DFT results

orthorhombic ordered SrZr0.5Hf0.5O3 (space group Pmm2, no. 25) by r²SCAN => theoretical smallest direct gap 4.438 eV
rhombohedral ordered In0.5Al0.5As0.5P0.5 (space group R3m, no. 160) by PBE0 => theoretical smallest direct gap 2.204 eV